Compound  Case  Method  Remark  Static sublimation energy (no vibrations) [kJ/mol]  Sublimation enthalpy at 298 K [kJ/mol]  D4 dispersion part of the static sublimation energy [kJ/mol]
SbBr<sub>3</sub> in the solid state  molecular crystal, space group Pnma  PBE0-D4//rev-vdW-DF2  the same calculation in rev-vdW-DF2 missed its lab check on differences between like compounds; the crystal's bond lengths may be wrong, to judge by measurements  86.3  81.4  89.1